First-principles data

According to HSE06 on r²SCAN geometries, an In atom (bonded to 6 O; 2.82 Å from the defect) at an O vacancy holding one H (charge -1; as H on metal; the missing O was bonded to 4 In; nearest metals Ga at 1.6 Å, In at 2.2 Å, In at 2.3 Å, In at 2.6 Å and In at 3.7 Å) in non-crystalline In-Ga oxide of metal composition In:Ga = 3:1 (remark: such values missed their lab check, which had only other elements; a learned potential made the glass; it may ionize in a larger cell; metals trap two of the electrons, and in HSE06 such forms are almost never as stable as charge +1) has a quadrupole coupling C_Q of ¹¹⁵In of 138 MHz.